We ran HSEsol on Cu2O [P4_32_12, no. 96] and found that its calculated energy gap is 1.12 eV. As measured, Cu2O (cuprite, Pn-3m) has a band gap of 2.2 eV.